Computed values

Crystal; Case; Theory; Remark; ΔE relative to the AbbA BcA configuration [meV per unit cell]; vdW gap d_vdW (atomic plane to atomic plane) [Å]; Electrostatic potential jump from the vacuum below to the vacuum above [mV]
a parallel bilayer of CdI2-type ZnCl2 on GaS in AbbA AbC stacking; sites lettered from the bottom, anions in capitals, strained to a common lattice; optB86b-vdW; not checked against measurements; 55.26; 3.657; 37.3